Simulation summary

DFT (LDA) predicts that B1 scandium nitride (under uniaxial strain of +3% in the [111] direction) has a N(E) within ~0.2 eV of E_F of 0.035 states/eV per atom, a strain-induced change in total energy of 12.58 meV/atom and a uniaxial stress (tension positive) of 12.49 GPa.

LAK gives niobium arsenide (NbAs) (R3m) a N(E) within ~0.2 eV of E_F of 0.591 states/eV per atom and an average Fermi velocity of 3.175 10⁵ m/s.

DFT (r2SCAN) gives L12 Mn3Ge (remark: doubtful) a N(E) within ~0.2 eV of E_F of 0.610 states/eV per atom, an average Fermi velocity of 2.890 10⁵ m/s and a spin polarisation near the Fermi level of -42.61 %.

DFT (PBEsol) gives Ir2Cd3 (P-3m1) a N(E) within ~0.2 eV of E_F of 0.654 states/eV per atom, a Hill shear modulus of 32.99 GPa, a Hill Young's modulus E_H of 91.44 GPa, an elastic constant C11 of 185.7 GPa, an elastic constant C12 of 135.1 GPa and an elastic constant C13 of 67.87 GPa.

hybrid DFT (HSE06) predicts that VNiSi (C2/m) (with the lattice vectors of TaNiSi) has a N(E) within ~0.2 eV of E_F of 0.478 states/eV per atom.

DFT (r2SCAN) gives Ta2CoAl3 (R-3m) (under uniaxial strain of +0.5% in the [11-20] direction) a N(E) within ~0.2 eV of E_F of 0.749 states/eV per atom, a strain-induced change in total energy of 0.330 meV/atom and a uniaxial stress (tension positive) of 1.438 GPa.

rSCAN predicts that Mg3Al (Pm-3m) has a N(E) within ~0.2 eV of E_F of 0.383 states/eV per atom.

mBEEF predicts that WFe (Cmmm) has a N(E) within ~0.2 eV of E_F of 1.049 states/eV per atom.

r2SCAN+D3(BJ) predicts that MgLaScCd (F-43m) has a N(E) within ~0.2 eV of E_F of 1.114 states/eV per atom and an average Fermi velocity of 2.687 10⁵ m/s.

DFT (PBEsol) predicts that ZrPtZn2 (F-43m) has a N(E) within ~0.2 eV of E_F of 0.405 states/eV per atom, an average Fermi velocity of 3.511 10⁵ m/s, a Hill shear modulus of 28.34 GPa, a Hill Young's modulus E_H of 80.07 GPa, an elastic constant C11 of 165.0 GPa and an elastic constant C12 of 147.1 GPa.

DFT (r2SCAN) gives GaB3N3As (R3m) a N(E) within ~0.2 eV of E_F of 0.059 states/eV per atom.

hybrid DFT (HSE06) predicts that Ta2W2Mo (I4mm) (ε = +3% along [100], all other strain components zero) has a N(E) within ~0.2 eV of E_F of 0.465 states/eV per atom, a strain-induced change in total energy of 19.64 meV/atom and a uniaxial stress (tension positive) of 11.96 GPa.

r2SCAN+D3(BJ)+SOC predicts that In3As2 (R-3m) has a N(E) within ~0.2 eV of E_F of 0.291 states/eV per atom.

r2SCAN+SOC predicts that ScCo2Pb (Fm-3m) has a N(E) within ~0.2 eV of E_F of 0.759 states/eV per atom, a maximum atom-resolved spin moment of 1.121 Bohr magnetons and a largest single-atom μ_orb (magnitude) of 0.053 Bohr magnetons.

rSCAN gives Ta2ZrC3 (Immm) a N(E) within ~0.2 eV of E_F of 0.276 states/eV per atom.

DFT (LDA) predicts that Ba2PdAuP2 (P-6m2) (at p = 2 GPa) (remark: doubtful: the average over energy may be far from the value at the Fermi level itself, and can even change the other way) has a N(E) within ~0.2 eV of E_F of 0.230 states/eV per atom.

hybrid DFT (HSE06) predicts that epsilon-FeSi-type nickel monosilicide (under uniaxial strain of +2.4% in the [111] direction) has a N(E) within ~0.2 eV of E_F of 0.245 states/eV per atom, a strain-induced change in total energy of 4.180 meV/atom and a uniaxial stress (tension positive) of 4.566 GPa.

DFT (PBEsol) predicts that Ta2Co3Cu (R-3m) ([0001], [1-100] shear strain component = +6.75%) has a N(E) within ~0.2 eV of E_F of 1.056 states/eV per atom, a strain-induced change in total energy of 18.93 meV/atom and a shear stress σ_s of 7.416 GPa.

DFT (r2SCAN) predicts that Ra2YMoO6 (Fm-3m) (+1.5% biaxial strain in the (001) plane) has a N(E) within ~0.2 eV of E_F of 0.410 states/eV per atom, a strain-induced change in total energy of 6.399 meV/atom and an average in-plane stress (tensile positive) of 4.298 GPa.

rMS-RPBEl predicts that Zn2NiCu (P4/mmm) has a N(E) within ~0.2 eV of E_F of 0.385 states/eV per atom and an average Fermi velocity of 6.920 10⁵ m/s.

r2SCAN+rVV10 predicts that BaRhCoSb2 (I-4m2) has a N(E) within ~0.2 eV of E_F of 0.542 states/eV per atom, a spin polarisation near the Fermi level of 2.30 % and a maximum atom-resolved spin moment of 1.610 Bohr magnetons.

DFT (r2SCAN) gives LuNi4Au (F-43m) (with the lattice vectors of HfNi4Au) a N(E) within ~0.2 eV of E_F of 0.872 states/eV per atom.

DFT (LDA) gives RuWO5 (I4mm) a N(E) within ~0.2 eV of E_F of 0.714 states/eV per atom and a maximum atom-resolved spin moment of 0.000 Bohr magnetons.

mBEEF predicts that RhNiCu2 (Fm-3m) has a N(E) within ~0.2 eV of E_F of 0.907 states/eV per atom, an average Fermi velocity of 2.356 10⁵ m/s, a spin polarisation near the Fermi level of -59.47 % and a maximum atom-resolved spin moment of 0.945 Bohr magnetons.